DFT results

bare C54-phase TiSi2(001), surface Ti atom (bonded to 8 Si, and to N of the adsorbate; 0.1 Å above the adsorbate-free surface's top heavy atom) beside intact adsorbed HNMe2, adsorption density 0.64 nm⁻² / RPBE ΔSCF on r2SCAN+rVV10 geometries (remark: its lab check passed, but had no case like this; the thin slab distorts; the surface is metastable, as it has a lower form) / ΔBE(Ti 2p3/2) vs. the substrate peak 0.64 eV
bare TiN(100), surface Ti atom (bonded to 5 N, and to Ru of the adsorbate; 0.1 Å above the adsorbate-free surface's top heavy atom) beside the adsorbed product of the step Ru(dmbd)(CO)3 → Ru(dmbd)(CO)2* + CO* (dmbd = 2,3-dimethylbutadiene), coverage 0.86 per nm² / r2SCAN ΔSCF on r2SCAN+rVV10 geometries (remark: its lab check passed, but had no case like this; the product may have lower forms) / ΔBE(Ti 2p3/2) vs. the substrate peak 0.43 eV / initial-state Ti 2p3/2 chemical shift referenced to the substrate signal 0.43 eV / screening component of the substrate-referenced titanium 2p3/2 binding-energy shift 0.00 eV